Simulation summary

When MgSiPAs [R3m] ((0001) in-plane biaxial strain of +3%, no out-of-plane cell relaxation) is calculated with PBE+D3(BJ) (remark: doubtful: the cell isn't fully relaxed), the average DOS within approximately ±0.2 eV of the Fermi level is 0.319 states/eV per atom, the mean magnitude of the group velocity on the Fermi surface is 2.937 10⁵ m/s, the strain energy Es is 12.17 meV atom⁻¹ and the half-trace of the in-plane stress tensor (compression negative) is 2.855 GPa.
When hcp elemental ruthenium [P6_3/mmc] (under an applied pressure of 5 GPa) is calculated with DFT-PBE, the average DOS within approximately ±0.2 eV of the Fermi level is 0.824 states/eV per atom and the mean magnitude of the group velocity on the Fermi surface is 6.400 10⁵ m/s.